DFT results

| Crystal | Space group | System | Functional | Remark | Result |
|---|---|---|---|---|---|
| BaPd2P2 | P4/mmm | - | PBE | - | average volume per atom 21.0 Å³ per atom |
| indium aluminum antimonide InAlSb2 | R3m, #160 | +4.5% shear strain between [1-100] and [0001] | PBE | - | strain energy E_s 4.279 meV atom⁻¹; tangential stress 0.907 GPa |
| magnesium zinc sulfide MgZn3S4 | P3m1, #156 | +3% biaxial strain in the (0001) plane, other dimensions held | MACE-MPA-0+D3(BJ) (machine-learned potential) | without LO-TO splitting | top zone-centre optical mode 339 1/cm |
| LuSi2TaO8 | I-4, #82 | +2.4% biaxial strain in the (001) plane | MACE-MPA-0+D3(BJ) (machine-learned potential) | - | strain energy E_s 15.48 meV atom⁻¹; mean in-plane stress (negative in compression) 10.20 GPa |
| GaAlAsSb | P3m1, #156 | -1% biaxial strain in the (0001) plane | PBE | - | strain energy E_s 2.128 meV atom⁻¹; mean in-plane stress (negative in compression) -1.234 GPa |
| calcium lead tin oxide CaPbSn2O6 | Amm2, #38 | at 4 GPa | SevenNet-l3i5 (machine-learned potential) | - | average volume per atom 13.3 Å³ per atom |
| hafnium molybdenum tungsten nitride HfMo2WN2 | P4mm, #99 | - | PBEsol | - | formation energy from the elements -0.77 eV/atom |
| CdMnSSe | R3m, #160 | - | PBEsol | - | a-axis length 3.776 angstrom; c 18.72 angstrom; density 5.997 g/cm³; average nearest-neighbor distance 2.627 angstrom |